Computed values

Q: What does r²SCAN+rVV10 give for the reaction O-H* + SiH3(NiPr2) → O-SiH3* + HNiPr2 (first ligand exchange) on dried amorphous SiO2, with strained, exposed Si and 1.4 free OH per nm² (1.45 nm² supercell) (remark: one patch of a glass that a learned potential made)?
A: The post-reaction HOMO level of the slab relative to E_vac (any gaseous by-product removed) is -7.93 eV, the E_LUMO − E_vac of the slab after reaction, with any gaseous byproduct removed is -2.14 eV and the change in slab dipole per cell along the outward normal from before to after the step, once any volatile product has left is 0.03 e Å.